{"compound": "α-OSn", "space_group": "P4/nmm", "system": "yttrium–sodium defect pair (Y_Sn–Na_Sn)", "method": "DFT-HSE06", "net spin moment (charge 0) [μB]": 0}
{"compound": "bridgmanite (MgO₃Si)", "system": "lithium on the magnesium site (Li_Mg)", "method": "DFT-HSE06", "remark": "further charges may be stable", "transition level above valence band (+1/0) [eV]": 0.34, "transition level below conduction band (+1/0) [eV]": 7.59, "transition level above valence band (0/-1) [eV]": 0.68, "transition level below conduction band (0/-1) [eV]": 7.25}
{"compound": "ScAlTeO6", "space_group": "P-31c", "system": "(10-12) surface, ending in 2 O over 2 O and AlTe, from the bulk band edges", "method": "DFT-r2SCAN", "ionization potential [eV]": 8.03}
{"compound": "FSbSe", "space_group": "P3m1", "method": "r2SCAN+rVV10", "layer thickness between outermost nuclei [Å]": 2.49, "layer strain when freed [%]": -1.7, "layer spacing in the crystal [Å]": 4.70, "shortest contact between layers [Å]": 3.29}
{"compound": "alpha-Ta", "system": "isolated Y solute atom", "method": "DFT-r2SCAN", "remark": "it replaces Ta", "heat of solution from its element [eV]": 2.13, "heat of solution at saturation [eV]": 2.13, "change of volume [Å³ per solute atom]": 8.6, "strongest binding with a neighbouring vacancy [eV]": 1.07}
{"compound": "NbRuP", "space_group": "Pnma", "system": "(001) surface, ending in Nb over P", "method": "DFT-r2SCAN", "tensile surface stress averaged over directions [N/m]": 2.6}
{"compound": "GeOSc(100) slab", "space_group": "P4/nmm", "system": "outermost layer half a layer of GeOSc, subsurface GeOSc", "method": "DFT-r2SCAN", "tensile surface stress averaged over directions [N/m]": 1.0}
{"compound": "AlO₃Sc perovskite(001) slab", "system": "outermost layer 2 O, subsurface O, from the bulk band edges", "method": "DFT-r2SCAN", "electron affinity [eV]": 1.75}
{"compound": "Ba3SiO5", "space_group": "I4/mcm", "system": "Al on Si's site", "method": "r2SCAN with HSE06 band edges", "remark": "further charges may be stable", "zero phonon line (electron capture at charge 0) [eV]": 4.28, "relaxation energy (electron capture at charge 0) [eV]": 0.66, "mean phonon energy (electron capture at charge 0) [meV]": 42, "lower bound on the Huang Rhys factor (electron capture at charge 0)": 15.8, "classical barrier to nonradiative capture (electron capture at charge 0) [eV]": 4.98, "emission peak if radiative (electron capture at charge 0) [eV]": 3.62}
{"compound": "CdO₁₀Pb₆Te(001) slab", "space_group": "C222₁", "system": "outermost layer Pb, subsurface half a layer of O and O, from the bulk band edges", "method": "DFT-r2SCAN", "ionization potential [eV]": 5.47}
{"compound": "Y2Si2O7", "space_group": "P21/m", "system": "Al on Si's site, site 2e at 0.15 0.25 0.57, in the growth that favours it most", "method": "r2SCAN with HSE06 band edges", "remark": "further charges may be stable", "formation energy with Fermi level at valence band top (charge +1) [eV]": 2.67, "formation energy with Fermi level at valence band top (charge 0) [eV]": 2.02, "formation energy with Fermi level at valence band top (charge -1) [eV]": 3.64}
{"compound": "NiMn₀.₂₅Cu₀.₇₅F₆", "space_group": "R-3", "system": "disordered solid solution", "method": "r2SCAN+U", "mean sizes of spin moments in atomic spheres (Ni) [μB]": 2.03, "mean sizes of spin moments in atomic spheres (Cu) [μB]": 1.16, "mean sizes of spin moments in atomic spheres (Mn) [μB]": 2.54}